Calculated properties

pyrochlore iridate Lu<sub>2</sub>Ir<sub>2</sub>O<sub>7</sub> was studied in GAM, where its density of states within about 0.4 eV of the Fermi level equals 0.492 states/eV per atom.
C1 N6 Nb4 Ta3 (#107) was studied in HISS, where its density of states within about 0.4 eV of the Fermi level equals 0.325 states/eV per atom.
Within vdW-DF-cx, a Rh substitutional on Co (site 2 of 3) in Co5 Ir2 (#166) (x_Rh = 5%) is found to have a density of states within about 0.4 eV of the Fermi level of 1.340 states/eV per atom, a spin polarisation near the Fermi level of -26.48 %, a net spin moment of the cell of 31.8 μB and a largest spin moment on one atom of 1.654 μB.
A Rh substitutional on Cu in L12 AuCu<sub>3</sub> (x_Rh = 4.17%) was studied in DFT-HSE06, where its density of states within about 0.4 eV of the Fermi level equals 0.229 states/eV per atom.
A neutral Cu-on-Au antisite (10-fold site) in Au2Cu2Sn (I4mm) (25-atom cell) was studied in DFT-r2SCAN, where its density of states within about 0.4 eV of the Fermi level equals 0.295 states/eV per atom.
The neutral Ni vacancy in nickel(II) selenide (#164) (36-atom supercell) was studied in DFT-r2SCAN, where its density of states within about 0.4 eV of the Fermi level equals 0.843 states/eV per atom.
Zn substituting for Cu in Pd5Cu2Sb (Fmmm) (1 in 8) was studied in DFT-r2SCAN, where its density of states within about 0.4 eV of the Fermi level equals 0.448 states/eV per atom.
Within DFT-r2SCAN, Fe1 Pt5 (#12) is found to have a density of states within about 0.4 eV of the Fermi level of 0.867 states/eV per atom and a largest spin moment on one atom of 3.503 μB.